film of PtS2(0001) [P-3m1] on ZnGa2O4(111) [Fd-3m]; r²SCAN+rVV10; work of separation 0.818 J/m²; shortest distance across 2.23 Å; interface dipole -0.289 eV